{"compound": "W(110) (clean) vs. a-HfO₂ (6.7 OH nm⁻²)", "system": "initial uptake of tetrakis(dimethylamido)hafnium after the inhibitor thiophene (100 Pa; a layer with a one-molecule gap in each cell wherever it stays), precursor at 10 Pa", "method": "transition-state theory on r²SCAN+rVV10 (no better than guessing on published processes)", "remark": "this method missed its lab check on sticking probabilities; first steps on ideal surfaces, not a film's selectivity; one patch of a glass that a learned potential made; this approach missed its lab check on selectivity; uptake on W(110) is rough", "log10 of the W(110)/HfO₂ uptake rate ratio at 150 °C": -4.1, "log10 of the W(110)/HfO₂ uptake rate ratio at 250 °C": -5.4, "log10 of the W(110)/HfO₂ uptake rate ratio at 350 °C": -6.2}